When PtCoNi4 [Pmmm] (with the lattice vectors of MnCoNi4) is calculated with r²SCAN, the near-Fermi-level density of states (DOS, window half-width ≈ 0.2 eV) is 0.959 states/eV per atom, the electron spin polarization in an energy window around E_F is -68.21 % and the maximum site-projected spin moment is 2.008 Bohr magnetons.
When C14H12N2O4 [P-1] is calculated with sX-LDA, the calculated minimum direct band gap is 3.408 eV.
When lanthanum tantalate (LaTaO4) [I41/a] is calculated with TASK, the calculated band gap E_g is 5.82 eV.
We ran GGA-PBEsol on LaScAg2Cd2P4 [P3m1] and found that its ΔE_f is -0.62 eV atom⁻¹.
We ran BEEF-vdW on MoRu8 [I4/mmm] and found that its near-Fermi-level density of states (DOS, window half-width ≈ 0.2 eV) is 1.177 states/eV per atom.
When Ru4IrCo [P3m1] (uniaxial [11-20] strain of -2.4%) is calculated with PET-OMat-S (machine-learned potential), the volume per atom is 13.3 Å3/atom.
When PdS2Br6 [P-1] (at 4 GPa) is calculated with optB88-vdW, the volume per atom is 24.1 Å3/atom.
We ran HSE on MgMnH6 [P312] (remark: not the ground state) and found that its average electron effective mass is 0.48 mₑ.